| crystal | space group | case | theory | remark | mean electron effective mass [electron masses] | experimental value |
|---|---|---|---|---|---|---|
| CaPdBr6 | R-3 | - | GLLB-SC | doubtful | 3.66 | - |
| 14H-SiC | P3m1 | - | DFT (PBEsol) | - | 0.46 | SiC (α, P63mc): electron mass 0.6 m_e (averaged effective mass) |
| ThTi₂O₆ | C2/c | +1% [010] uniaxial strain | r2SCAN meta-GGA | - | 3.15 | - |
| InF | - | ultrathin sheet | r2SCAN meta-GGA | - | 0.46 | - |
| Rb₂Ca₂Cl₅Br | Cmmm | lattice fixed to that of Cs₂Ca₂Cl₅Br | LDA (VWN) | - | 0.40 | - |
| YGa₄N₅ | R-3m | - | r2SCAN meta-GGA | - | 0.28 | - |
| Ga3AlAs3Sb | Pmm2 | - | DFT-LDA | doubtful: the gap is so narrow that the bands may be inverted | 0.02 | - |
| Zr₂TiS₃Se₃ | P3m1 | - | optB88-vdW | doubtful: the gap is so narrow that the bands may be inverted | 0.81 | - |